* amorphous SiO2 with 4.1 OH per nm², Sn atom (in C2H6NSn; bonded to N, and to 3 O of the surface) of the adsorbed product of the step O-H* + (O)2Sn(NMe2)2* → (O)3Sn(NMe2)* + HNMe2 (earlier: Sn(NMe2)4 binds at O-H and loses NMe2 as HNMe2, then the grafted group loses NMe2 as HNMe2 to another O-H), coverage 0.69 per nm²: PBEsol ΔSCF on r2SCAN+rVV10 geometries (remark: not checked against measurements; one small patch, and a learned potential made the glass; the surface is metastable, as it has a lower form; the product may have lower forms) core-level Sn 3d5/2 binding-energy shift (relative to Sn bonded to 4 N in gaseous Sn(NMe2)4) 1.83 eV
* [CrF4]²⁻(aq), square planar, quintet: B3LYP-D4/C-PCM with no outer waters harmonic wavenumber of the highest-frequency mode 455 cm-1
* [As(C2O4)(OH)] in water, trigonal pyramidal, singlet, ligand bound by 2 carboxyl O; ligand, in any protonation state: oxalate: ωB97M-V/SMD//B3LYP-D4 with no outer waters net atomic charge of arsenic from intrinsic atomic orbitals 1.50 e, intrinsic atomic orbital charge on the oxalate ligand -1.12 e, OH ligand charge (IAO) -0.38 e, charge of the most positive hydrogen atom in the intrinsic atomic orbital basis 0.430 e
* Si0.5Ge0.5(100)-(2×1) slab with every dimer atom bonded to a single Cl, etch step Cl2(g) → Cl (held as an anion, near the surface but with no covalent bond to it) + Cl (on the site's own Si and its neighbour Ge), with the surface's Si-Ge parted (the first reaction of Cl2 near the Si-Ge back bond of (*Ge)(*GeCl)(*Si)SiCl), A = 1.22 nm² per surface cell: HSE06-D3(BJ)//r2SCAN+rVV10 with a ωB97M-V cluster correction (remark: not checked against measurements; one random arrangement of the alloy) energy of adsorption before the reaction step (negative if bound) -0.18 eV, reaction energy from the separated reactants to the product 0.21 eV
* hydroxylated monoclinic ZrO2(-111), with 4.5 bridging OH per nm², tetrakis(dimethylamido)hafnium adsorbed on a full inhibitor layer of aniline (bound by aniline + OH* → C6H6N* + H2O; 2.3 per nm²), 1.33 nm² cell: HSE06-D3(BJ)//r2SCAN+rVV10 (remark: not checked against measurements; it binds more strongly between the inhibitors) adsorption energy of the intact molecule, negative when bound -1.13 eV
* amorphous In-Ga-Zn oxide (In:Ga:Zn = 2:3:1), O atom (bonded to 1 In, 1 Ga and 2 Zn; 3.90 Å from the defect) at an O vacancy holding two H (charge +2; as one H on metal and a hydroxyl; the missing O was bonded to 1 In and 2 Ga; nearest metals Ga at 2.0 Å, In at 2.0 Å, Ga at 2.5 Å, Zn at 3.5 Å and Ga at 3.5 Å): LAK on r2SCAN geometries (remark: such values missed their lab check; a learned potential made the glass) C_Q(¹⁷O) 2.63 MHz
* trisilylamine adsorbed on a free monolayer of MoS2, non-dissociative adsorption, θ = 0.72 nm⁻²: r2SCAN+rVV10 net QTAIM charge of the adsorbate 0.01 e, adsorption-induced vacuum level shift -0.02 eV
* Ca/Hf co-substituted wurtzite GaN with cation-site fractions of 16.7% Ca and 16.7% Hf, (0001) film, 0% biaxial strain, one Ga32Ca8Hf8N48 SQS, single-domain: r2SCAN+rVV10 clamped-ion piezoelectric stress constant e33 -0.79 C m⁻², internal-strain part of the piezoelectric stress constant e33 2.21 C m⁻², unrelaxed-ion elastic constant C33 357 GPa
* diamond cubic Si in Fd-3m, V on Si's site, charge -1, 2 unpaired electrons, no free-carrier scattering, 1e20 defects/cm³: r2SCAN + T-matrix and Boltzmann transport (remark: this method missed its lab check on dopants that give free carriers; leaves out scattering by the defect's spin or reorientation) phonon thermal conductivity at 300 K with mean free paths limited to 20 nm by boundary scattering 13.0 W/mK, phonon thermal conductivity at 300 K with mean free paths limited to 100 nm by boundary scattering 25.0 W/mK, phonon thermal conductivity at 300 K with mean free paths limited to 1000 nm by boundary scattering 42.0 W/mK
* CuAl2 in I4/mcm, off-center S on Al's site: PBEsol + defect scattering theory (remark: not checked against measurements) direction-averaged residual resistivity per atomic percent in the dilute limit 10.5 μΩ cm per at.%
* polar orthorhombic (Pca21) Hf0.5Zr0.5O2 with Al on 12.5% of the cation sites and compensating vacancies on 3.12% of the O sites, stress-free, single Hf14Zr14Al4O62 special quasirandom structure, collective polarization reversal through the nonpolar tetragonal intermediate: r2SCAN+rVV10 (remark: not checked against measurements; the polar phase is strongly distorted; a more distorted form of the stress-free polar phase is lower; the tetragonal structure is distorted; the reversed state isn't stable) barrier height to the tetragonal (t) phase 1.8 meV per formula unit
* decomposition of surface-bound N2H4 to surface-bound NH2NH and H on Ru(0001) with 9.8 coadsorbed NH per nm², surface cell area 1.02 nm²: rev-vdW-DF2 (remark: the layer rearranges into a higher form than its reference, and a lower one may exist) N-H bond length in the transition state (breaking bond) 1.57 Å, transition-state imaginary-mode wavenumber with immobile slab atoms, sign dropped 1072 cm-1, Bader charge on the adsorbate in the transition state (net) -0.32 e, zero-point energy correction to the forward activation energy -0.26 eV
* bare W(110) surface, surface W atom (bonded to 10 W, and to Cl of the adsorbate; level with the adsorbate-free surface's top heavy atom; one of 3 alike) beside reacted TaCl5 (split into Cl4Ta (on W) and Cl (on W)), adsorption density 0.88 nm⁻²: r2SCAN ΔSCF on r2SCAN+rVV10 geometries (remark: its lab check passed, but had no case like this; other products may be lower) tungsten 4f7/2 electron binding energy below the Fermi level after calibration against a single experimental peak 31.22 eV, W 4f7/2 core-level shift with respect to the substrate line -0.17 eV, W 4f7/2 BE shift from the substrate line (initial-state part only) 0.02 eV, W 4f7/2 final-state shift vs. the substrate line -0.19 eV
* GaAs in F-43m, substitutional C solute on the As site at a coherent (111) twin boundary, rotational twin, defect charge q = -1: r2SCAN (VASP) Bader charge on C at the site closest to the fault plane -1.3 e, closest carbon–gallium contact at the position nearest the plane of the fault 2.050 Å, C off-site displacement (site nearest the fault plane) 0.00 Å, Bader charge of C far from the fault -1.3 e, shortest C–Ga bond length far from the fault 2.050 Å, off-site shift Δr(C) at a site remote from the fault 0.00 Å
* amorphous InGaZnO4 (a-InGaZnO4), In atom (neighbours O at 2.05, 2.12, 2.14 and 2.22 Å; nearest metal Zn at 3.01 Å; 1.94 Å from the defect) with the most spin in its sphere at an O vacancy (charge +1; the missing O was bonded to 3 In; nearest metals In at 1.9 Å, In at 2.0 Å, In at 2.2 Å, Zn at 3.1 Å and In at 3.2 Å): HSE06 on r2SCAN geometries (remark: a learned potential made the glass; it may ionize in a larger cell; this form is never the stable one in HSE06) l = 0 component of the spin population in the atom's PAW augmentation sphere 0.109 electrons, p spin population ρ_p inside the atom's PAW sphere 0.060 electrons, d-projected spin population within the atomic PAW sphere 0.011 electrons
* bare RuAl(110) surface, surface Ru atom (bonded to 6 Al and 4 Ru, and to Br of the adsorbate; 0.1 Å above the adsorbate-free surface's top heavy atom; one of 5 alike) beside reacted TiBr4 (split into Br3Ti (on Al and Ru) and Br (on Ru)), adsorption density 1.00 nm⁻²: r2SCAN ΔSCF on r2SCAN+rVV10 geometries (remark: its lab check passed, but had no case like this; other products may be lower) Ru 3d5/2 core-level shift with respect to the substrate line 0.04 eV, Ru 3d5/2 BE shift from the substrate line (initial-state part only) 0.13 eV, Ru 3d5/2 final-state shift vs. the substrate line -0.09 eV
* wurtzite Al0.67Sc0.33N with Mg on 4.17% of the cation sites and Si on 4.17% of the cation sites, stress-free, one quasi-random Al28Sc16Si2Mg2N48 cell: r2SCAN+rVV10 (remark: this method missed its lab check) ordinary component of the high-frequency dielectric tensor, E ⊥ c 4.97, high-frequency dielectric constant parallel to the c axis 5.21
* isolated system of one neutral phosphorus atom and one neutral barium atom, lowest electronic state found, relative to the separated-atom limit: scalar-relativistic r2SCAN (remark: not checked against measurements) V(r = 0.6 Å) 880.6 eV, V(r = 0.7 Å) 531.8 eV, V(r = 0.8 Å) 339.3 eV, V(r = 0.9 Å) 229.9 eV, V(r = 1 Å) 160.5 eV, V(r = 1.1 Å) 110.7 eV
* P6₃mc phase of GaN with 1.39% of its gallium atoms replaced by cadmium (6.1×10²⁰ cm⁻³), periodic neutral impurities, r2SCAN lattice of the undoped host, spin-orbit coupling neglected: r²SCAN (remark: not checked against measurements; its carriers are neither clearly free nor bound) net magnetisation per impurity atom 0.58 μ_B, Cd magnetic moment 0.03 μ_B, magnetic moment on the ligands of Cd 0.20 μ_B
* reaction Ir(acac)3* → Ir(CH3C(O)CC(CH3)O)(acac)2* + H* on Ir(111) precovered with 7.4 Si per nm², 1.61 nm² cell, acac: acetylacetonate: harmonic transition-state theory on r2SCAN+rVV10//rev-vdW-DF2 (remark: the same calculation in rev-vdW-DF2 missed its lab check on clean surfaces' barriers; may be too fast, as any rise to the separated fragments isn't counted) 200 °C forward rate constant, log10(k/s⁻¹) 5.6, 300 °C forward rate constant, log10(k/s⁻¹) 7.0, 400 °C forward rate constant, log10(k/s⁻¹) 7.9, log10 of the probability of reaction per surface impingement from the gas at 300 °C 0.0
* H2SO4-induced splitting of Ga(OH)2(H2O)-NHGa(OH)2(H2O) (GaN model cluster) at its Ga–N bond under aqueous conditions, pathway with the new ligand coordinating to the metal first, 3 additional explicit waters, preformed etchant complex at 1 mol/L: PBE0-D3(BJ)/SMD//B3LYP-D4 (remark: this method missed its lab check; includes the metal's uptake of water; the metal may hold too few waters; forms with a further bridge, which can be much lower, were left out) relative Gibbs energy of the pre-reactive complex (25 °C, separated reactants as zero) -46.8 kJ mol⁻¹, relative Gibbs energy ΔG of the intermediate (bond uncleaved, incoming non-water group bound to the metal, 25 °C, separated reactants as zero) -67.9 kJ mol⁻¹, relative free energy of TS2 at 25 °C (Ga-N cleavage, separated reactants taken as zero) -0.9 kJ mol⁻¹, relative Gibbs energy of the post-reaction complex (25 °C, separated reactants as zero) -66.5 kJ mol⁻¹
* Mo(110) slab, initially bare, with N surface coverage of 1.2 atoms per square nanometre, A = 0.84 nm² per surface cell: r2SCAN+rVV10 number of broken back bonds per cell 0.0
* amorphous Ga-Zn oxide (Ga:Zn = 1:2), Zn atom (bonded to 5 O; 3.25 Å from the defect) at interstitial H (charge -1; as H on metal; nearest metals Zn at 1.6 Å, Zn at 1.7 Å, Zn at 2.9 Å, Ga at 3.0 Å and Zn at 3.2 Å): LAK on r2SCAN geometries (remark: such values missed their lab check; a learned potential made the glass; usually not the lowest form at this charge) nuclear quadrupole coupling constant C_Q of ⁶⁷Zn -30.0 MHz
* the reactant complex of the gas-phase ligand exchange Rh(CH2CHCH2)(CO)2 + Zn(C2H5)2 → Rh(C2H5)(CO)2 + Zn(CH2CHCH2)(C2H5), singlet: ωB97X-D3(BJ) Zn-C bond distance (bond that forms during the reaction) 3.32 Å, MBO of the Zn–C bond that forms in the reaction 0.00